{"formula": "SrAg2Au2", "sg": "I4/mmm, No. 139", "xc": "WC", "remark": "without LO-TO splitting", "top zone-centre optical mode [cm^-1]": 155}
{"formula": "ZrAuPdAl", "sg": "F-43m, No. 216", "xc": "GGA-PBEsol", "remark": "without LO-TO splitting", "top zone-centre optical mode [cm^-1]": 223}
{"formula": "TaMoS3Se", "sg": "P3m1, No. 156", "xc": "rVV10", "remark": "without LO-TO splitting", "top zone-centre optical mode [cm^-1]": 422}
{"formula": "Mo2Ru4AgAl", "sg": "R-3m", "case": "-3.6% uniaxial strain along [0001]", "xc": "PET-OMat-S (machine-learned potential)", "remark": "without LO-TO splitting", "top zone-centre optical mode [cm^-1]": 394}
{"formula": "ZnVGe", "sg": "P4/nmm, No. 129", "xc": "SevenNet-l3i5 (machine-learned potential)", "remark": "without LO-TO splitting", "top zone-centre optical mode [cm^-1]": 281}
{"formula": "Sr2PdCuP2", "sg": "P-6m2", "xc": "r²SCAN", "remark": "without LO-TO splitting", "top zone-centre optical mode [cm^-1]": 305}
{"formula": "Zn3Pt6CoNi2", "sg": "C2/m, No. 12", "case": "on the lattice of Mg3Pt6CoNi2", "xc": "GGA-PBEsol", "remark": "without LO-TO splitting", "top zone-centre optical mode [cm^-1]": 220}
{"formula": "YScIn2N4", "sg": "P4mm, No. 99", "xc": "GGA-PBEsol", "remark": "without LO-TO splitting", "top zone-centre optical mode [cm^-1]": 608}